r2SCAN with HSE06 band edges predicts that Tm at the Ga position in gallium nitride (at the allowed chemical potentials that minimize its formation energy) has an E_f(q = 0, EF = E_VBM) of 1.52 eV.
r2SCAN with HSE06 band edges gives Al at the Hf position in CuScHfS4 (No. 74) (at the allowed chemical potentials that minimize its formation energy) an E_f(q = 0, EF = E_VBM) of 1.06 eV and an E_f(q = -1, EF = E_VBM) of 1.07 eV.